DFT results

At the r²SCAN level, InHf3N2 (space group P6_3/mmc) shows a surface energy of the lowest termination of the easiest face at the N-rich limit of 1.69 J/m².
According to r²SCAN, an upper bound, monoclinic Ba2BiTaO6 has a depth of the polar well of 0.0 meV per atom and a barrier to reversing the polarisation of 0.0 meV per atom.
According to r²SCAN, Mn3Pd5 (221) (space group Cmmm) has an adsorption energy of CO by r2SCAN of -1.833 eV.
According to r²SCAN, Fe14CoGa (space group Cmmm) has a bulk modulus of 175 GPa.